crystal	symmetry	case	observed	method	remark	maximum local spin moment [Bohr magnetons]
hexagonal Na2TaVSe4 (11-20)	P-6m2, #187	film thickness 8.6 Å	-	HISS	-	2.105
rhombohedral Gd3YO6	R-3, #148	-	-	r2SCAN	-	6.912
tetragonal Ti4Fe5Ga (101)	P4/mmm, #123	film thickness 11.4 Å	-	r2SCAN+rVV10	doubtful	3.033
Co2AuCuN	P4/mmm	-	-	HSE06	-	1.829
karelianite (V2O3)	-	-	ordered moment = 1.2 μB (for V)	HISS	-	1.676
trigonal NaNiO6I (11-20)	P312, #149	film thickness 9.9 Å	-	r2SCAN+rVV10	-	0.856
tetragonal NaBe4As3	P4/mmm, #123	H_i× defect, 64 atoms per supercell	-	AM05	doubtful: differences from other cells or methods may come from unequal k-meshes, smearings or other settings	0.213
orthorhombic InCrS3	Cmc2_1, #36	ultrathin sheet, 2-layer stack	-	MS1	-	2.966